First-principles data

monoclinic Y2PtGa3 (Cm, #8)
functional: r2SCAN
real part of the dielectric constant at a wavelength of 633 nm: -1.8
imaginary part of the dielectric constant at a wavelength of 633 nm: 21

orthorhombic Sr2Au3Bi (Fmmm, #69)
functional: r2SCAN
real part of the dielectric constant at a wavelength of 633 nm: -3.3
imaginary part of the dielectric constant at a wavelength of 633 nm: 13

hexagonal Sc4SiC2Bi (P-6m2, #187)
functional: r2SCAN
real part of the dielectric constant at a wavelength of 633 nm: 0.21
imaginary part of the dielectric constant at a wavelength of 633 nm: 15

hexagonal Mg6PdIn2 (P-62m, #189)
functional: r2SCAN
real part of the dielectric constant at a wavelength of 633 nm: -25
imaginary part of the dielectric constant at a wavelength of 633 nm: 22

La2BiNF (I-4m2)
functional: r2SCAN
real part of the dielectric constant at a wavelength of 633 nm: 4.3
imaginary part of the dielectric constant at a wavelength of 633 nm: 1.5

ErRh4B4 (P42/nmc)
functional: r2SCAN
real part of the dielectric constant at a wavelength of 633 nm: -0.55
imaginary part of the dielectric constant at a wavelength of 633 nm: 20

hexagonal Y3Ag5 (P-62m, #189)
functional: r2SCAN
real part of the dielectric constant at a wavelength of 633 nm: -3.3
imaginary part of the dielectric constant at a wavelength of 633 nm: 13

orthorhombic ScHf2NiIr2Al3 (Amm2, #38)
functional: r2SCAN
real part of the dielectric constant at a wavelength of 633 nm: 1.0
imaginary part of the dielectric constant at a wavelength of 633 nm: 18

tetragonal Ru2RhGa3 (P4/mmm, #123)
functional: r2SCAN
real part of the dielectric constant at a wavelength of 633 nm: 2.4
imaginary part of the dielectric constant at a wavelength of 633 nm: 9.6

hexagonal SrCa2Ga6 (P6/mmm, #191)
functional: r2SCAN
real part of the dielectric constant at a wavelength of 633 nm: 0.48
imaginary part of the dielectric constant at a wavelength of 633 nm: 22

monoclinic Y4AuTeS2 (P2/m, #10)
functional: r2SCAN
real part of the dielectric constant at a wavelength of 633 nm: -3.3
imaginary part of the dielectric constant at a wavelength of 633 nm: 8.2

tetragonal Sc2MnPtC (P4/mmm, #123)
functional: r2SCAN
real part of the dielectric constant at a wavelength of 633 nm: 0.48
imaginary part of the dielectric constant at a wavelength of 633 nm: 11

hexagonal Zr6NiZn2 (P-62m, #189)
functional: r2SCAN
real part of the dielectric constant at a wavelength of 633 nm: 0.86
imaginary part of the dielectric constant at a wavelength of 633 nm: 26

tetragonal AgInBi2 (P4/mmm, #123)
functional: r²SCAN+rVV10
real part of the dielectric constant at a wavelength of 633 nm: -6.8
imaginary part of the dielectric constant at a wavelength of 633 nm: 29

cubic Zr2Ru6B (Fm-3m, #225)
functional: r2SCAN
real part of the dielectric constant at a wavelength of 633 nm: 5.6
imaginary part of the dielectric constant at a wavelength of 633 nm: 22

Ag5Ga2Sn (Immm)
functional: r2SCAN
real part of the dielectric constant at a wavelength of 633 nm: -23
imaginary part of the dielectric constant at a wavelength of 633 nm: 17

trigonal Y4Ag3Au2 (P-3m1, #164)
functional: r2SCAN
real part of the dielectric constant at a wavelength of 633 nm: -7.3
imaginary part of the dielectric constant at a wavelength of 633 nm: 12

monoclinic Au2ZnSn (P21/m, #11)
functional: r2SCAN
real part of the dielectric constant at a wavelength of 633 nm: -26
imaginary part of the dielectric constant at a wavelength of 633 nm: 16

orthorhombic TaWB (Cmcm, #63)
functional: r2SCAN
real part of the dielectric constant at a wavelength of 633 nm: 5.1
imaginary part of the dielectric constant at a wavelength of 633 nm: 23

tetragonal ZnInGa5 (P4/mmm, #123)
functional: r2SCAN
real part of the dielectric constant at a wavelength of 633 nm: -46
imaginary part of the dielectric constant at a wavelength of 633 nm: 25

tetragonal Y2TiRh4P3 (P-4m2, #115)
functional: r2SCAN
real part of the dielectric constant at a wavelength of 633 nm: 12
imaginary part of the dielectric constant at a wavelength of 633 nm: 15

orthorhombic Cu3Au2Zn6 (Imm2, #44)
functional: r2SCAN
real part of the dielectric constant at a wavelength of 633 nm: -12
imaginary part of the dielectric constant at a wavelength of 633 nm: 13

Sr2Pt3AlSi4 (P-4m2)
functional: r2SCAN
real part of the dielectric constant at a wavelength of 633 nm: -6.5
imaginary part of the dielectric constant at a wavelength of 633 nm: 11

hexagonal MgInGe (P-62m, #189)
functional: r2SCAN
real part of the dielectric constant at a wavelength of 633 nm: -15
imaginary part of the dielectric constant at a wavelength of 633 nm: 47

hexagonal YAuSi (P-6m2, #187)
functional: r2SCAN
real part of the dielectric constant at a wavelength of 633 nm: -6.7
imaginary part of the dielectric constant at a wavelength of 633 nm: 12

SrMg3Ir2 (P6/mmm)
functional: r2SCAN
real part of the dielectric constant at a wavelength of 633 nm: -0.70
imaginary part of the dielectric constant at a wavelength of 633 nm: 17

Ba3Au8 (Immm)
functional: r2SCAN
real part of the dielectric constant at a wavelength of 633 nm: -4.2
imaginary part of the dielectric constant at a wavelength of 633 nm: 11

LaAgGa5 (P4/mmm)
functional: r2SCAN
real part of the dielectric constant at a wavelength of 633 nm: -17
imaginary part of the dielectric constant at a wavelength of 633 nm: 27

ZrTi4Fe5 (P4/mmm)
functional: r2SCAN
real part of the dielectric constant at a wavelength of 633 nm: 3.0
imaginary part of the dielectric constant at a wavelength of 633 nm: 19

TiTaCAs (P-6m2)
functional: r2SCAN
real part of the dielectric constant at a wavelength of 633 nm: 1.3
imaginary part of the dielectric constant at a wavelength of 633 nm: 22

hexagonal MgAu2Ga (P63/mmc, #194)
functional: r2SCAN
real part of the dielectric constant at a wavelength of 633 nm: -6.9
imaginary part of the dielectric constant at a wavelength of 633 nm: 21

cubic AuZn7 (Fm-3m, #225)
functional: r2SCAN
real part of the dielectric constant at a wavelength of 633 nm: -34
imaginary part of the dielectric constant at a wavelength of 633 nm: 10